Computed values

| Crystal | Symmetry | Functional | V/N [A^3/atom] |
|---|---|---|---|
| LaPtSb | F-43m, no. 216 | r²SCAN | 26.6 |
| ScZrBi | I4/mmm | AM05 | 23.4 |